DFT results

compound, space group, functional, result
PdCu₇, "Fm3̄m, cubic", DFT (r2SCAN), elastic constant C11 210 GPa; elastic constant C12 144 GPa; elastic constant C44 92.5 GPa
Li₃In(BO₃)₂, "P2₁/c, monoclinic", DFT (r2SCAN), elastic constant C11 198 GPa; elastic constant C12 78.3 GPa; elastic constant C13 52.1 GPa; elastic constant C22 191 GPa; elastic constant C23 49.7 GPa; elastic constant C33 109 GPa
Ni₅PdSe₈, "F4̄3m, cubic", DFT (r2SCAN), elastic constant C11 127 GPa; elastic constant C12 74.9 GPa; elastic constant C44 32.8 GPa
Sr2Ca4Sb3F2, I4/mmm, r²SCAN+rVV10, elastic constant C11 79.4 GPa; elastic constant C12 33.7 GPa; elastic constant C13 25.0 GPa; elastic constant C33 98.2 GPa; elastic constant C44 26.8 GPa; elastic constant C66 38.5 GPa
Zr₆C₅N, "C2/m, monoclinic", DFT (r2SCAN), elastic constant C11 479 GPa; elastic constant C12 114 GPa; elastic constant C13 118 GPa; elastic constant C22 479 GPa; elastic constant C23 118 GPa; elastic constant C33 474 GPa
LaPt₃Sn, "I4mm, tetragonal", DFT (r2SCAN), elastic constant C11 173 GPa; elastic constant C12 101 GPa; elastic constant C13 109 GPa; elastic constant C33 196 GPa; elastic constant C44 45.6 GPa; elastic constant C66 48.0 GPa
Ba3LaAg4, Pm, DFT (r2SCAN), elastic constant C11 33.1 GPa; elastic constant C12 27.9 GPa; elastic constant C13 16.9 GPa; elastic constant C22 43.1 GPa; elastic constant C23 27.0 GPa; elastic constant C33 39.9 GPa
Mg3RhCu2, P-3m1, DFT (r2SCAN), elastic constant C11 169 GPa; elastic constant C12 63.7 GPa; elastic constant C13 45.5 GPa; elastic constant C33 179 GPa; elastic constant C44 30.6 GPa; elastic constant C14 27.0 GPa
BaAuAl, "P2₁3, cubic", DFT (r2SCAN), elastic constant C11 72.0 GPa; elastic constant C12 39.9 GPa; elastic constant C44 22.5 GPa
BaFe(BO₃)₂, "P1̄, triclinic", r²SCAN+U, elastic constant C45 0.8 GPa; elastic constant C46 -19.0 GPa; elastic constant C56 -17.3 GPa
SnBr4·5H2O, C2/c, r²SCAN+rVV10, elastic constant C46 -1.7 GPa
Ba₃Zn₂Al₄, "C2/m, monoclinic", DFT (r2SCAN), elastic constant C44 27.8 GPa; elastic constant C55 11.3 GPa; elastic constant C66 23.7 GPa; elastic constant C15 -2.9 GPa; elastic constant C25 2.2 GPa; elastic constant C35 1.0 GPa
Y₂Pd, "Pnma, orthorhombic", DFT (r2SCAN), elastic constant C44 21.9 GPa; elastic constant C55 13.0 GPa; elastic constant C66 26.5 GPa
TiRu4Al3, I4/mmm, DFT (r2SCAN), elastic constant C11 387 GPa; elastic constant C12 132 GPa; elastic constant C13 150 GPa; elastic constant C33 374 GPa; elastic constant C44 115 GPa; elastic constant C66 102 GPa
Pt3Si, Pnma, DFT (r2SCAN), elastic constant C44 63.1 GPa; elastic constant C55 42.3 GPa; elastic constant C66 55.4 GPa
Na2Cu3Ge4O12, P-1, DFT (r2SCAN), elastic constant C45 9.2 GPa; elastic constant C46 -2.2 GPa; elastic constant C56 -8.7 GPa